Calculated properties

Within transition-state theory on HSE06-D3(BJ)//r2SCAN+rVV10, the reaction GeH2* → GeH* + H* (decomposition of an adsorbed fragment; the group's H moves to a surface Ge atom that is bonded to its site) bridging neighbouring atoms of two dimers in one row (Ge and Ge) on Ge-terminated Si(001)-(2×1), clean apart from the reaction site, with Ge as the top atomic layer (surface supercell of 2.36 nm²) (remark: r2SCAN+rVV10 missed its lab check on barriers; a lower path may exist; the reference surface relaxed to a lower form) is found to have a log₁₀ of the first-order rate constant for barrier crossing at 400 °C, in s⁻¹ of 4.9, a log₁₀ of the first-order rate constant for barrier crossing at 600 °C, in s⁻¹ of 6.8, a log₁₀ of the first-order rate constant for barrier crossing at 800 °C, in s⁻¹ of 8.0 and a log₁₀ of the first-order rate constant for barrier crossing at 1000 °C, in s⁻¹ of 8.8.

Within transition-state theory on r2SCAN+rVV10, the reaction SiH3* → SiH2* + H* (decomposition of an adsorbed fragment; the group's H moves to a surface Si atom that is three or more bonds from its site, and its Si atom bonds to a surface Si atom that is two bonds from its site) at the two atoms of one dimer (Si-SiH3 and Si-H) on otherwise clean Si(001)-2×1 (2.36 nm² cell) (remark: this method missed its lab check on barriers; a bare dimer is flat rather than buckled in some state; a spin crossing wasn't calculated) is found to have a log₁₀ of the first-order rate constant for barrier crossing at 400 °C, in s⁻¹ of 6.1, a log₁₀ of the first-order rate constant for barrier crossing at 600 °C, in s⁻¹ of 7.5, a log₁₀ of the first-order rate constant for barrier crossing at 800 °C, in s⁻¹ of 8.5 and a log₁₀ of the first-order rate constant for barrier crossing at 1000 °C, in s⁻¹ of 9.1.

The etch step *PtF2 + *F → PtF3(g) (the Pt is an adatom, and takes F from the terrace) on Pt(111) with 0.9×10¹⁴ F/cm² on its terrace (cell area 1.07 nm²) was studied in transition-state theory on RPBE//r2SCAN+rVV10 (remark: not checked against measurements; its electronic state is in doubt; the products lie above the transition state), where its log10 of the barrier-crossing rate constant in s⁻¹ at 25 °C equals 1.8, its log10 of the barrier-crossing rate constant in s⁻¹ at 250 °C equals 6.5 and its log10 of the barrier-crossing rate constant in s⁻¹ at 600 °C equals 9.0.

The reaction H* + H* → H2(g) (recombinative desorption) at neighbouring atoms of two dimers in one row (Si-H and Si-H) on otherwise clean Si(001)-2×1 in which the first atom's dimer partner is one As atom (surface supercell of 2.36 nm²) was studied in transition-state theory on r2SCAN+rVV10 (remark: this method missed its lab check on barriers; a bare dimer is flat rather than buckled in some state), where its log₁₀ of the first-order rate constant for barrier crossing at 400 °C, in s⁻¹ equals -2.5, its log₁₀ of the first-order rate constant for barrier crossing at 600 °C, in s⁻¹ equals 1.4, its log₁₀ of the first-order rate constant for barrier crossing at 800 °C, in s⁻¹ equals 3.8 and its log₁₀ of the first-order rate constant for barrier crossing at 1000 °C, in s⁻¹ equals 5.5.